First-principles data

HSEsol run on Hf₂SrBaO₆ in No. 225 finished: theoretical energy gap = 5.0 eV
DFT (PBEsol) run on Fe2PtPd in I4/mmm finished: atomic volume = 13 Å3/atom
DFT (PBEsol) run on PbSiC₂ in No. 156 (remark: without LO-TO splitting) finished: highest phonon wavenumber at q = 0 (without LO–TO splitting) = 796 cm-1
DFT (LDA) run on Ti₃HfS₄O₄ in No. 65 finished: formation energy = -2.5 eV per atom
PBE+U run on SnTiPbBaO₆ in No. 82 finished: theoretical energy gap = 2.9 eV
DFT (PBE) run on NbSSe, sheet finished: average DOS within approximately ±0.2 eV of the Fermi level = 0.896 states/eV per atom
MACE-MPA-0 (machine-learned potential) run on Sc3Al2InN6 in C2/m finished: frequency of the lowest Γ-point optical mode (negative values denote imaginary frequencies) = -219.1 cm-1
DFT (PBE) run on NbCrTe₄, 2D sheet finished: electron work function = 4.7 eV
DFT (r2SCAN) run on Ga₅N₂As₃ in No. 44, P = 12 GPa finished: atomic volume = 16 Å3/atom
MACE-MPA-0 (machine-learned potential) run on CdHg2Te3 in Imm2, +2.4% biaxial strain in the (001) plane finished: atomic volume = 37 Å3/atom
DFT (PBE) run on Hg₃Ag₇HfCa in No. 6 finished: average DOS within approximately ±0.4 eV of the Fermi level = 0.429 states/eV per atom
MACE-MPA-0 (machine-learned potential) run on Al₃CuTi₂ in No. 8, ε_biax = -0.75% in the (010) plane finished: atomic volume = 15 Å3/atom